Computed values

24R-silicon carbide, $\mathrm{N_{C}}$, site 3a at 0 0 0.11, in the growth that favours it most | r2SCAN with HSE06 band edges | E$_{form}$ at the VBM (q = +1) -1.32 eV | E$_{form}$ at the VBM (q = 0) 1.22 eV
CdLi$_{2}$SiS$_{4}$ (Pmn2$_{1}$), $\mathrm{V_{Cd}}$, in the growth that favours it most | r2SCAN with HSE06 band edges (remark: further charges may be stable) | E$_{form}$ at the VBM (q = +4) 1.08 eV | E$_{form}$ at the VBM (q = +2) 0.25 eV | E$_{form}$ at the VBM (q = 0) 1.98 eV | E$_{form}$ at the VBM (q = -1) 3.36 eV | E$_{form}$ at the VBM (q = -2) 5.16 eV
Zn$_{4}$CdSe$_{5}$ (I$\bar{4}$m2), $\mathrm{Se_{Cd}}$, in the growth that favours it most | r2SCAN with HSE06 band edges | E$_{form}$ at the VBM (q = +2) 0.84 eV | E$_{form}$ at the VBM (q = +1) 0.91 eV | E$_{form}$ at the VBM (q = 0) 1.40 eV | E$_{form}$ at the VBM (q = -1) 3.10 eV | E$_{form}$ at the VBM (q = -2) 4.82 eV
Ca2V2O7 (C2/m), F on O's site, site 4i at 0.39 0 0.71, in the growth that favours it most | r2SCAN with HSE06 band edges (remark: further charges may be stable) | E$_{form}$ at the VBM (q = +1) -2.21 eV | E$_{form}$ at the VBM (q = 0) 0.89 eV